DFT results

We ran MS0 on the (100) surface of BaZnAl3 (space group I-4m2) (13.4 Å film) (remark: doubtful: it includes the strain energy of another functional's geometry) and found that its surface energy is 0.9 J/m2.

When AuCu2 (001) (space group I41/amd) (23.0 Å slab) is calculated with MACE-MPA-0 (machine-learned potential), the surface energy is 0.9 J/m2.

We ran MACE-MPA-0 (machine-learned potential) on Fe3Pt (100) (space group I4/mmm) (5.5 Å slab) and found that its surface energy is 2.1 J/m2.

We ran DFT (r2SCAN) on Pt2SnBi (11-20) (space group P-6m2) (8.5 Å slab) and found that its surface energy is 0.9 J/m2.

When Ta2Ru (001) (space group I4/mmm) (14.5 Å slab) is calculated with r²SCAN+SOC, the surface energy is 3.9 J/m2.

We ran AM05 on LaTa2Fe3 (110) (space group P4/mmm) (6.4 Å slab) (remark: doubtful: it includes the strain energy of another functional's geometry) and found that its surface energy is 2.2 J/m2.

We ran hybrid DFT (HSE06) on WCo2Al (110) (space group P4/mmm) (9.6 Å slab) (remark: doubtful: it includes the strain energy of another functional's geometry) and found that its surface energy is 3.3 J/m2.

We ran DFT (r2SCAN) on ZnTe (100) (space group Pmmn) (8.6 Å slab) and found that its surface energy is 0.3 J/m2. In the lab, ZnTe (F-43m) shows a surface energy of 0.56 J/m² ((110) face, fracture energy, fracture experiments).

When PdAu3In2 (100) (space group C2/m) (17.8 Å slab) is calculated with DFT (PBEsol), the surface energy is 1.1 J/m2.

When CaPtGeSi2 (100) (space group I4mm) (12.8 Å slab) is calculated with DFT (LDA) (remark: doubtful: it includes the strain energy of another functional's geometry), the surface energy is 1.1 J/m2.

We ran MACE-MPA-0 (machine-learned potential) on RuO3 (11-20) (space group P6322) (9.4 Å slab) and found that its surface energy is 0.0 J/m2.

We ran DFT (r2SCAN) on Nb5Ru6Pt (001) (space group Immm) (12.7 Å slab) and found that its surface energy is 2.6 J/m2.

We ran PET-MAD-S 1.6 (machine-learned potential) on the (10-10) surface of AuCu2Sn3 (space group P-3m1) (7.3 Å film) and found that its surface energy is 0.8 J/m2.

When Sr2AuIn3 (010) (space group Cm) (9.7 Å slab) is calculated with DFT (r2SCAN), the surface energy is 0.8 J/m2.

When KAg2PSe4 (100) (space group I-42m) (6.8 Å slab) is calculated with HISS (remark: doubtful: it includes the strain energy of another functional's geometry), the surface energy is 0.2 J/m2.

We ran DFT (PBEsol) on PbTi2O5 (100) (space group Pmmn) (3.7 Å slab) and found that its surface energy is 0.6 J/m2.

When Mg2STe (11-20) (space group R3m) (8.5 Å slab) is calculated with hybrid DFT (HSE06), the surface energy is 0.3 J/m2.

We ran hybrid DFT (HSE06) on Ag2SiTe3 (010) (space group Cmc21) (3.8 Å slab) and found that its surface energy is 0.2 J/m2.

We ran DFT (PBEsol) on the (11-20) surface of RhNiSi4 (space group R-3m) (7.8 Å film) and found that its surface energy is 1.5 J/m2.

We ran DFT (r2SCAN) on Mg5Au3 (101) (space group I4/mcm) (11.9 Å slab) and found that its surface energy is 1.0 J/m2.

When WPt3 (100) (space group Pmmn) (4.5 Å slab) is calculated with MACE-MPA-0 (machine-learned potential), the surface energy is 1.8 J/m2.

When the (001) surface of Sr8Ag (space group I4/mmm) (8.8 Å film) is calculated with r²SCAN+D4, the surface energy is 0.4 J/m2.

When TaNbWSi6 (010) (space group Fmm2) (8.0 Å slab) is calculated with PET-OMat-S (machine-learned potential), the surface energy is 2.0 J/m2.

When Heusler TaCo2Al (110) (6.2 Å slab) is calculated with DFT (LDA) (remark: doubtful: it includes the strain energy of another functional's geometry), the surface energy is 2.7 J/m2.

We ran DFT (LDA) on HgGeS (11-20) (space group P3m1) (7.1 Å slab) (remark: doubtful: it includes the strain energy of another functional's geometry) and found that its surface energy is 0.2 J/m2.

When SrNiGe2 (11-20) (space group R-3m) (6.0 Å slab) is calculated with BEEF-vdW (remark: doubtful: it includes the strain energy of another functional's geometry), the surface energy is 0.8 J/m2.

We ran hybrid DFT (HSE06) on MgScNiCu (110) (space group F-43m) (8.8 Å slab) (remark: doubtful: it includes the strain energy of another functional's geometry) and found that its surface energy is 1.3 J/m2.

When V4ZnAlC2 (11-20) (space group P-6m2) (7.2 Å slab) is calculated with DFT (PBEsol), the surface energy is 3.1 J/m2.

When Ba2Ag (10-10) (space group P-3m1) (12.3 Å slab) is calculated with DFT (PBEsol), the surface energy is 0.4 J/m2.

When TaNiSi (100) (space group Pnma) (6.2 Å slab) is calculated with hybrid DFT (HSE06) (remark: doubtful: it includes the strain energy of another functional's geometry), the surface energy is 3.2 J/m2.

When Sc5HfN4 (100) (space group C2/m) (6.7 Å slab) is calculated with SG4 (remark: doubtful: it includes the strain energy of another functional's geometry), the surface energy is 1.3 J/m2.

We ran PBEsol+SOC on LaScIn (100) (space group P4/nmm) (9.4 Å slab) (remark: doubtful: the cells may differ in a second way, such as a distortion that only some of them made, so their differences needn't come from the stated change) and found that its surface energy is 1.1 J/m2.